DFT results

InAlPBi (space group P3m1) | PBEsol | DOS near E_F (about ±0.2 eV): 0.281 states/eV per atom | average band velocity magnitude at E_F: 3.661 10⁵ m/s